Calculated properties

Within r2SCAN, Fe2CoAlC (P4/mmm) is found to have a DOS within ~0.2 eV of EF of 0.506 states/eV per atom, an electron spin polarization in an energy window around EF of -36.43 % and a highest spin magnetic moment among all atomic sites of 2.114 Bohr magnetons. Within PBEsol, ScIn2GaN4 (Cmmm) is found to have an atomic volume of 11.5 Å³/atom.